{"compound": "initially bare Si(111), with adatoms and rest atoms (2×2), after adsorbing 15.6 Cl per nm²", "system": "1.53 nm² cell", "method": "HSE06//r2SCAN+rVV10", "remark": "a rebuilt layer, which a real surface needn't reach; r2SCAN+rVV10 missed its lab check on level shifts", "energy of the highest occupied electronic state in the slab's upper half, with the vacuum level at zero [eV]": -6.59, "lowest empty level of the top half of the slab, measured from vacuum [eV]": -4.76}
{"compound": "Br/Ge(100)-(2×1) with Br-Ge-Ge-Br dimers", "system": "etch step H(g) → H (on the site's neighbour Ge), with the surface's Ge-Ge parted (the first reaction of H• near the Ge-Ge back bond of (*Ge)2(*GeBr)GeBr), computational cell spanning 1.28 nm² in the surface plane", "method": "HSE06-D3(BJ)//r2SCAN+rVV10", "remark": "this method missed its lab check on barriers; a lower path may exist; another bond may react more easily; semilocal DFT tends to lower or remove radicals' barriers; the saddle may be that of another motion", "activation barrier relative to the adsorbed reactants [eV]": 0.05, "energy of the transition state with respect to the infinitely separated reactants [eV]": 0.02, "back-reaction barrier [eV]": 0.98, "overall reaction barrier, taken as the greatest climb from any state to one after it [eV]": 0.05}
{"compound": "ZrSiO4", "space_group": "I41/amd", "system": "P on Si's site, charge +1, D2d symmetry, atom: the defect's P, with 4 O as neighbours", "method": "r²SCAN", "largest eigenvalue of the on-site force-constant matrix (all other atoms held fixed) [eV/Å²]": 73.8, "on-site force constant along the intermediate principal axis (all other atoms fixed) [eV/Å²]": 56.6, "on-site IFC (softest axis, other atoms fixed) [eV/Å²]": 56.5}
{"compound": "α-cristobalite SiO₂(101) surface with 4.9 single silanol groups per nm²", "system": "band of the bend of CH bonded to two C and Hf (mixed with the C-C stretch of CH bonded to two C and Hf; the 4th highest in wavenumber of 6 such; 4 modes per cell) at the reacting site before the step O-Hf(C5H5)2Cl* + H2O → O-Hf(C5H5)2(OH)* + HCl (earlier: HfCp2Cl2 binds at O-H and loses Cl as HCl), cell covering 1.6 square nanometres", "method": "GGA-PBEsol", "remark": "such values missed their lab check in r2SCAN+rVV10", "intensity-weighted average harmonic wavenumber [cm-1]": 1010}
{"compound": "oxygen diffusion from below toward the Ru(10-10) surface", "system": "O coverage 4.3 atoms/nm² (3 per cell), most weakly bound atom moving from its most stable subsurface site (depth ≤ 2.15 Å) to its most stable surface site, the rest staying adsorbed", "method": "r2SCAN+rVV10 + harmonic transition-state theory on rescaled rev-vdW-DF2 geometries and vibrations", "remark": "not checked against measurements; rough, as the saddle is mainly a motion of other atoms; the saddle leads to a state with another adatom moved; almost no barrier, so only a formal rate", "log₁₀(k/s⁻¹) at 200 °C": 12.8, "log₁₀(k/s⁻¹) at 300 °C": 12.8, "log₁₀(k/s⁻¹) at 400 °C": 12.9}
{"compound": "amorphous 1:1:4 indium-gallium-zinc oxide", "system": "Zn atom (neighbours O at 1.95, 1.96 and 2.00 Å; H at 1.58 Å; nearest metal Zn at 2.81 Å; 1.58 Å from the defect) at an O vacancy with one H 4.2 Å away (charge -1; as H on metal; the missing O was bonded to 4 Zn; the metals nearest to the vacant site are Zn at 1.5 Å, Zn at 1.7 Å, In at 2.1 Å, Zn at 2.7 Å and Zn at 3.3 Å)", "method": "HSE06 ΔSCF on r2SCAN geometries", "remark": "not checked against measurements; a learned potential made the glass; it may ionize in a larger cell; metals trap two of the electrons, and in HSE06 such forms are almost never as stable as charge +1; without the cell's charged background, about 0.2 eV higher per unit of positive charge", "XPS chemical shift ΔEb of the Zn 2p level relative to its mean in the defect-free film [eV]": -0.14}
{"compound": "the reaction CH3CH2I* → C2H5* + I* on Mo(110) precovered with 1.8 CH2CHCHCH2 per nm²", "system": "1.12 nm² cell", "method": "r2SCAN+rVV10//rev-vdW-DF2", "remark": "the same calculation in rev-vdW-DF2 missed its lab check on clean surfaces' barriers; the layer has a lower arrangement that the search missed; the saddle is mainly another motion than the bond's breaking; further bonds break past the saddle", "forward barrier Ea,fwd, referenced to the adsorbed reactant [eV]": 0.17, "transition-state energy relative to the separately adsorbed products [eV]": 2.54, "ΔΔE_TS (covered − clean, each vs. gas phase) [eV]": 0.12}
{"compound": "reaction N2* → 2 N* on Al/Cu-terminated θ-CuAl2(101)", "method": "r2SCAN+rVV10//rev-vdW-DF2", "remark": "the same calculation in rev-vdW-DF2 missed its lab check", "forward barrier Ea,fwd, referenced to the adsorbed reactant [eV]": 0.54, "ETS − E(gas-phase reactant) [eV]": 0.45}